According to DFT-r2SCAN, Sc₈Ge₃PSe₄ in R3̄m has a colour parameter L* of 70, a CIELAB a* of 3, a CIELAB b* of 5 and a CIELAB chroma of 6.